According to PBE, SnAuPdSb in P3m1 has a density of states within about 0.2 eV of the Fermi energy of 0.410 states/eV per atom and a mean magnitude of the group velocity on the Fermi surface of 8.636 10⁵ m/s.

According to PBE, CuAl2-type NiTa2 (at the lattice parameters of Ta2Si) has a density of states within about 0.2 eV of the Fermi energy of 1.098 states/eV per atom.

According to vdW-DF-cx, bcc niobium has a density of states within about 0.2 eV of the Fermi energy of 1.541 states/eV per atom and a mean magnitude of the group velocity on the Fermi surface of 5.589 10⁵ m/s.

According to PBE, Au2Sc in I4/mmm has a density of states within about 0.2 eV of the Fermi energy of 0.361 states/eV per atom and a mean magnitude of the group velocity on the Fermi surface of 5.683 10⁵ m/s.